1. clean Cu(111) vs. amorphous TiO2 with 4.1 OH/nm², initial uptake of HfCl4 after the inhibitor acetylacetone (enol) (100 Pa; a layer with a one-molecule gap in each cell wherever it stays), precursor partial pressure 10 Pa: transition-state theory on r2SCAN+rVV10 (no better than guessing on published processes) (remark: this method missed its lab check on sticking probabilities; first steps on ideal surfaces, not a film's selectivity; one patch of a glass that a learned potential made; this approach missed its lab check on selectivity; uptake on Cu(111) may be too high) base-10 logarithm of the uptake rate on Cu(111) relative to TiO2 at 150 °C 0.0